r²SCAN gives tetragonal In2AsSe (P4/mmm) a phonon-limited resistivity at 300 K along the most conductive direction (r2SCAN, with any spin-orbit correction) of 13.27 μΩ-cm.

r²SCAN gives rhombohedral Ca2N (calcium subnitride) (R-3m) (spin-orbit: if heavy) a phonon-limited resistivity at 300 K along the most conductive direction (r2SCAN, with any spin-orbit correction) of 6.71 μΩ-cm, a resistivity along the most resistive direction divided by that along the least resistive (r²SCAN, any spin-orbit correction included) of 21.25, a phonon-limited resistivity at 77 K from the Ziman formula (r2SCAN, including any spin-orbit correction) of 0.88 μΩ-cm, a d ln ρe-ph/dT at T = 300 K (r2SCAN, SOC-corrected where applicable) of 0.410 % per K, a Drude momentum relaxation time of electrons at 300 K in r2SCAN, with any spin-orbit coupling correction included of 62.6 fs and an ωp (r2SCAN + SOC correction, if any) of 2.82 eV.